Li2CuF6 (Pnnm, orthorhombic) / DFT-r2SCAN / volume 10.7 Å3/atom
ZrFe4Cu (F-43m) / DFT-r2SCAN / bulk elastic modulus 146 GPa
Mg3ZnIn3 (Cmmm) / DFT-r2SCAN / shortest Mg–Zn distance 2.85 angstrom / shortest Zn–In distance 2.90 angstrom / shortest Mg–In distance 2.98 angstrom
Ba3Pd7Ag2 (R-3m, rhombohedral) / DFT-r2SCAN / average atomic basin volume of barium from Bader analysis 23.8 Å^3 / average atomic basin volume of palladium from Bader analysis 20.4 Å^3 / average atomic basin volume of silver from Bader analysis 18.6 Å^3